Simulation summary

compound	symmetry	system	method	remark	result
InGaAlP3	P3m1	-	PET-OMat-S (machine-learned potential)	-	compression modulus 71 GPa
Cd1 Cu3 O4	Pm-3m	-	DFT-PBE	-	electronic density of states near the Fermi level (within about 0.2 eV) 0.708 states/eV per atom
open-framework silicon (Si24)	-	-2.25% biaxial strain in the (001) plane	DFT (LDA)	-	total energy per atom referenced to zero strain 13.82 meV/atom; average in-plane stress (σ_xx + σ_yy)/2 (tensile > 0) -4.787 GPa
Ba1 Ca1 Cr2 O6	P4/mmm	-1% biaxial strain in the (001) plane	DFT-PBEsol	not the ground state	strain component in the direction normal to (001) 1.367 %
Au3 Co3 Pd1 Zn1	P4mm	-	MACE-MPA-0 (machine-learned potential)	-	Hill-averaged shear modulus G_H 56.48 GPa; Young's modulus (Voigt–Reuss–Hill average) 150.9 GPa; elastic stiffness coefficient c11 229.8 GPa; elastic stiffness coefficient c12 98.36 GPa; elastic stiffness coefficient c13 132.4 GPa; elastic stiffness coefficient c33 195.3 GPa
B27 titanium monosilicide	-	+2.4% uniaxial strain along [001], other dimensions held	DFT-PBEsol	-	average distance from each atom to its closest neighbor 2.486 angstrom; shortest Ti nearest-neighbour distance 2.566 angstrom; longest Ti bond length in the first coordination shell 2.769 angstrom
Bi1 Li1 O6 Zr2	P4/mmm	-	SevenNet-0+D3(BJ) (machine-learned potential)	without LO-TO splitting	highest Γ-point phonon frequency 770 cm-1
Cd1 Cs2 O6 S2	R-3m	-	DFT-PBEsol	without LO-TO splitting	highest Γ-point phonon frequency 925 cm-1